Q: What does r2SCAN give for Co<sub>3</sub>Ni<sub>5</sub> (#10)?
A: The mean distance from Co to its 12 nearest neighbours is 2.464 Å.